Simulation summary

silicon vacancy close to the Si(110)/SiO₂ interface, 8.6 Å deep on the Si side of interface 1, 4 Si bonds at the site by TASK (remark: one site in one model; one charge is only metastable; the same calculation in HSE06 missed its lab check) => thermodynamic charge-state transition energy (+2/+1) from the top of the silicon valence band -0.43 eV, thermodynamic charge-state transition energy (+1/0) from the top of the silicon valence band -0.14 eV